Computed values

Q: What does HSE06 hybrid DFT give for an In atom occupying a Sn lattice site in tetragonal BaSnF₄?
A: The (+/−) level relative to the valence band maximum is 2.64 eV and the (+/−) level's depth below the conduction band minimum is 1.77 eV.

Q: What does r2SCAN meta-GGA give for the (100) surface of NiPt5 (P4/mmm) (ending in half a plane of Pt over NiPt2)?
A: The work function Φ is 5.2 eV.

Q: What does r2SCAN meta-GGA give for Y(SeO₃)F(100) surface (P2₁/m) (top layer F, then Se)?
A: The surface formation energy is 0.5 J m⁻².

Task: estimate the r2SCAN meta-GGA result for the (100) surface of Sr2Bi2O5 (P21/m) (ending in O over Bi, from the bulk band edges).
Answer: conduction band minimum below the vacuum level 2.5 eV

Q: What does r2SCAN meta-GGA give for a neutral vacant N site in Ti₂CN (P4/mmm) (N-rich)?
A: The E_form is 3.0 eV.

Task: estimate the HSE06 hybrid DFT result for a Se-on-Cd antisite in ordered Hg₀.₂₅Cd₀.₇₅Se (Pmn2₁) (2a site at (0, 0.83, 0.5)).
Answer: (2+/+) level relative to the valence band maximum 0.22 eV, (2+/+) level's depth below the conduction band minimum 0.92 eV, (+/0) level relative to the valence band maximum 0.41 eV and (+/0) level's depth below the conduction band minimum 0.73 eV

Task: estimate the HSE06 hybrid DFT result for the (110) facet of strontium gallium molybdenum oxide (SrGaMoO₅) (C2/c) (top layer O, then Sr, from the bulk band edges).
Answer: conduction band minimum below the vacuum level 2.9 eV

Q: What does HSE06 hybrid DFT give for In on Ga's site next to P on N's site in wurtzite GaN (P63mc) (remark: shallow levels aren't counted)?
A: The highest stable charge state is 2 e and the most negative thermodynamically stable charge state is 0 e.

Q: What does r2SCAN meta-GGA give for the (001) surface of ZnTa2O6 (P42/mnm) (ending in half a plane of ZnO2 over Ta)?
A: The computed E_g,surf is 3.45 eV.

Q: What does r2SCAN+rVV10 give for CuGaTeSe(010) surface (Cc) (top layer GaTeSe, then Cu)?
A: The change in distance of the outermost Se atoms from the slab midplane on relaxation is 0.32 Å, the change in distance of the outermost Te atoms from the slab midplane on relaxation is 0.08 Å and the change in distance of the outermost Ga atoms from the slab midplane on relaxation is -0.62 Å.

Q: What does r2SCAN+rVV10 give for the (010) surface of VO(S2O7)(SO4) (P-1) (ending in O over 4 O, from the bulk band edges)?
A: The ionisation energy is 8.9 eV.

Task: estimate the r2SCAN meta-GGA result for the (110) facet of yttrium scandium oxide (Y₃ScO₆) (Cmc2₁) (top layer O, then YO).
Answer: computed E_g,surf 4.03 eV